DFT results

A (11-20) thin film of Ag₃Pt (film thickness ~8 Å, {110}-oriented with respect to the parent cubic axes, Cu in place of the outermost Ag) was studied in HSE06 (remark: doubtful), where its density of states within about 0.2 eV of the Fermi level equals 0.261 states/eV per atom. Within LDA, the (100) surface of TiNbSb (I4mm) (8.8 Å film) is found to have a density of states within about 0.2 eV of the Fermi level of 0.977 states/eV per atom. an AgCuOTe(100) slab (P4/nmm, no. 129) (3.8 Å thick layer) was studied in PBEsol (remark: doubtful), where its density of states within about 0.2 eV of the Fermi level equals 0.342 states/eV per atom. A (100) thin film of BaPt₂Zn₄ (≈8-Å-thick layer with the outermost Zn substituted by Ga, indices in the ordered crystal's lattice basis) was studied in r²SCAN, where its density of states within about 0.2 eV of the Fermi level equals 0.328 states/eV per atom. The (100) surface of BaMnFeP2 (I-4m2) (5.7 Å film) was studied in r²SCAN, where its density of states within about 0.2 eV of the Fermi level equals 0.512 states/eV per atom, its spin polarisation near the Fermi level equals 35.44 % and its largest spin moment on one atom equals 3.319 μB. Within PBEsol, a Pt₅Sc₂Zn(100) slab (Pbam, no. 55) (13.9 Å thick layer) is found to have a density of states within about 0.2 eV of the Fermi level of 0.322 states/eV per atom. Within HSE06, a V₂W(10-10) slab (P6₃/mmc, no. 194) (8.5 Å thick layer) is found to have a density of states within about 0.2 eV of the Fermi level of 0.604 states/eV per atom. an AgF₂Ni(11-20) slab (R-3m, no. 166) (8.7 Å thick layer) was studied in AM05 (remark: doubtful), where its density of states within about 0.2 eV of the Fermi level equals 0.327 states/eV per atom and its spin polarisation near the Fermi level equals -71.13 %.